{"compound": "Ni5V2Ge5", "space_group": "Cmcm", "method": "PBE", "total magnetic moment per atom [μ_B/atom]": 0.00}
{"compound": "CoFe2Ni", "space_group": "P4/mmm", "method": "r2SCAN", "electronic DOS in a window of about ±0.2 eV centered on the Fermi energy [states/eV per atom]": 0.982, "spin polarization ratio near the Fermi energy [%]": -71.25, "largest on-site spin moment [Bohr magnetons]": 3.079}
{"compound": "titanium orthosilicate (TiSiO4)", "space_group": "C2", "method": "PBEsol", "remark": "doubtful", "reciprocal of the direction-averaged inverse hole effective mass [m_0]": 1.660}
{"compound": "LaY5O9", "space_group": "Cm", "system": "+0.8% biaxial strain in the (001) plane", "method": "PET-OMAD-S (machine-learned potential)", "strain energy [meV/atom]": 1.404, "mean in-plane stress (negative in compression) [GPa]": 1.941}